Simulation summary

At the DFT-PBEsol level, a (1 1 1)-oriented surface of CaTl3 in Pm-3m (16.5-Å-thick slab) shows an E_vac − EF of 3.6 eV.

According to hybrid DFT (HSE06), a (0001)-oriented surface of Ru4Rh3 in P6_3/m (6.4-Å-thick slab) has an E_vac − EF of 5.1 eV.